Formula, Symmetry, Method, Result
Sc3Si2, "P4/mbm, tetragonal", r2SCAN meta-GGA, bulk modulus (K) 94.5 GPa
Zr4RuCu3, P4/mmm, r2SCAN meta-GGA, ε2^inter(3 eV) 11; ε2^inter(5 eV) 12